Pd8In2S [P4/mmm] was studied in r²SCAN, where its resistivity × MFP, worst axis equals 39.4 ×10⁻¹⁶ Ω m².
Hf6CoAs2 [P-62m, No. 189] was studied in r²SCAN, where its mean Bader atomic volume of hafnium equals 16.7 Å^3, its mean Bader atomic volume of cobalt equals 19.3 Å^3 and its mean Bader atomic volume of arsenic equals 23.9 Å^3.
Within r2SCAN+rVV10, SrAuBi [P63/mmc, No. 194] is found to have a mean Bader charge on strontium atoms of 1.45 e, a mean Bader charge on gold atoms of -0.89 e and a mean Bader charge on bismuth atoms of -0.56 e.
Within r²SCAN, HfNbMo [Imma] is found to have a real part of the dielectric function at 633 nm of 2.6 and an imaginary permittivity ε″ at 633 nm of 36.
Within r²SCAN, FeNi2Pt8 [C2/m, No. 12] is found to have a magnetization of 0.59 T and a spin polarization at EF of -35 %.
Within r2SCAN shifted to the HSE06 gap, RbSb(SO4)2 [R32, No. 155] is found to have an E_onset (direct absorption, α = 1/μm) of 5.23 eV, a computed onset–gap separation (E_onset − E_gap) of 0.01 eV, an E_onset (direct absorption, α = 10/μm) of 5.23 eV, an absorption coefficient at 589 nm from direct transitions of 0.00 per μm and a theoretical maximum power conversion efficiency of a 0.5 μm thick solar cell from direct absorption of 0.0 %.
Within HSE, Mg3Rh2Si3 [Pnma, No. 62] is found to have a computed energy gap of 0.00 eV.
C7H7Br2N [P21/c] was studied in r2SCAN+rVV10, where its zz component of the N electric-field-gradient tensor in its principal axis system equals -9.30 ×10²¹ V/m², its EFG asymmetry parameter η at the N site equals 0.26, its magnitude of CQ(N) equals 4.60 MHz and its highest N NQR frequency equals 3.74 MHz.
SrPt2S4 [P21/m, No. 11] was studied in r²SCAN, where its electron effective mass m* along a direction tilted 2° from the reciprocal axis a* equals 0.45 m₀, its me* (2° from [001]) equals 1.1 m₀ and its electron effective mass me* along the b direction equals 1.4 m₀.
Within r2SCAN+rVV10, CsTbSiS4 [P212121, No. 19] is found to have a formation energy from the elements of -1.70 eV atom⁻¹.
Ba3In2Sn2 [Immm] was studied in r²SCAN (remark: metallic, and in good metals electrons carry most of the heat), where its Pugh's ratio B/G equals 1.58, its longitudinal wave velocity equals 3.28 km s⁻¹, its speed of sound (transverse waves) equals 1.92 km s⁻¹, its vm equals 2.13 km s⁻¹, its characteristic Debye temperature Θ equals 188 K and its κL,min equals 0.35 W/mK.
Within r2SCAN+rVV10, Pb2Bi2Te5 [P-3m1, No. 164] is found to have a mean Bader atomic volume of lead of 30.5 Å^3, a mean Bader atomic volume of bismuth of 27.7 Å^3 and a mean Bader atomic volume of tellurium of 40.1 Å^3.